{"compound": "orthorhombic Nb3N2", "space_group": "Immm, no. 71", "method": "r²SCAN+rVV10", "heat of formation [eV/atom]": -1.13}
{"compound": "rhombohedral WTe3O12", "space_group": "R-3, no. 148", "method": "r²SCAN+rVV10", "heat of formation [eV/atom]": -1.31}
{"compound": "orthorhombic ThNi4Al", "space_group": "Cmmm, no. 65", "method": "DFT (r2SCAN)", "heat of formation [eV/atom]": -0.52}
{"compound": "Zr3Te", "space_group": "Amm2", "method": "DFT (r2SCAN)", "heat of formation [eV/atom]": -0.38}